{"compound": "substrate-free HfO2 film 8 cation layers thick, cut parallel to the (100) plane of the tetragonal P42/nmc crystal", "system": "hkl in the 3.6 × 3.6 × 5.2 Å cell setting, 2 H2O/37 Å² adsorbed on each face", "method": "r2SCAN+rVV10", "remark": "this method missed its lab check", "surface energy (mean of both faces, relative to the crystal and free H2O at 0 K) [J/m2]": 0.28}
{"compound": "substrate-free ZrO2 film 6 cation layers thick, cut parallel to the (010) plane of the monoclinic P21/c crystal", "system": "with 2 adsorbed H2O per face in a 27 Å² surface unit cell", "method": "LDA on r2SCAN+rVV10 geometries", "remark": "the same calculation in r2SCAN+rVV10 missed its lab check", "surface energy (mean of both faces, relative to the crystal and free H2O at 0 K) [J/m2]": -0.48, "energy change from the bare film (per H2O taken up, negative if favorable) [eV]": -1.727}
{"compound": "a free-standing (010) film of 7 cation layers cut from polar orthorhombic (Pca21) Hf0.5Zr0.5O2", "system": "polar axis c, Hf and Zr in alternate planes, bare", "method": "PBEsol on r2SCAN+rVV10 geometries", "remark": "not checked against measurements", "surface energy (mean of both faces) [J/m2]": 1.93, "energy relative to the bulk monoclinic (P21/c) phase [meV per cation]": 511.3, "energy of the crystal that it was cut from relative to the bulk monoclinic (P21/c) phase [meV per cation]": 55.2, "magnitude of the difference between its faces' vacuum levels [eV]": 0.10}